DFT results

Crystal; Space group; Case; Functional; Remark; Result; measured
monoclinic LiAu6Mn; C2/m, No. 12; -; PBEsol; -; "mass density 16.05 g cm⁻³; average distance from each atom to its closest neighbor 2.795 Å; lattice constant a 9.117 Å; cell length b 3.963 Å; c-axis lattice parameter 7.905 Å; lattice angle β of the conventional cell 115.7 deg"; -
cubic Ni7Ta; Fm-3m, No. 225; +3% strain applied along the [110] axis; PBEsol; -; "mass density 10.88 g cm⁻³; average distance from each atom to its closest neighbor 2.504 Å; shortest center-to-vertex distance in the Ni coordination polyhedron 2.504 Å; first-shell Ni bond distance (max.) 2.585 Å; average transverse strain -0.947 %"; -
tetragonal CoTi2; I4/mcm, No. 140; -; r2SCAN; -; "mass density 5.816 g cm⁻³; average distance from each atom to its closest neighbor 2.515 Å; lattice constant a 5.841 Å; c-axis lattice parameter 5.178 Å; mean distance d_avg of the 10 nearest atoms from the Co site 2.530 Å"; -
monoclinic Sn3VS6Se2; C2, No. 5; -; PBEsol; -; "mass density 4.553 g cm⁻³; average distance from each atom to its closest neighbor 2.473 Å; lattice constant a 12.46 Å; cell length b 7.297 Å; c-axis lattice parameter 7.288 Å; lattice angle β of the conventional cell 123.5 deg"; -
hexagonal Ga3Pd2U; P6/mmm, No. 191; -; PBEsol; not the ground state; "mass density 10.80 g cm⁻³; average distance from each atom to its closest neighbor 2.677 Å; lattice constant a 5.263 Å; c-axis lattice parameter 4.231 Å; mean distance d_avg of the 8 nearest atoms from the Ga site 2.618 Å"; -
Cd2SeTe; P4/nmm; -; r²SCAN+rVV10; -; "mass density 7.060 g cm⁻³; average distance from each atom to its closest neighbor 2.822 Å; lattice constant a 4.149 Å; c-axis lattice parameter 11.79 Å; mean distance d_avg of the 3 nearest atoms from the Cd site 2.888 Å"; -
cubic LaH2; -; -; r2SCAN; -; "mass density 5.145 g cm⁻³; average distance from each atom to its closest neighbor 2.454 Å; lattice constant a 5.666 Å; mean distance d_avg of the 4 nearest atoms from the H site 2.454 Å"; density = 5.14 g/cm³ (fcc), a = 5.663 Å (fluorite)
tetragonal CuPtCo5; I4mm, No. 107; -; PBEsol; -; "mass density 11.58 g cm⁻³; average distance from each atom to its closest neighbor 2.453 Å; lattice constant a 2.575 Å; c-axis lattice parameter 23.94 Å; mean distance d_avg of the 12 nearest atoms from the Pt site 2.606 Å"; -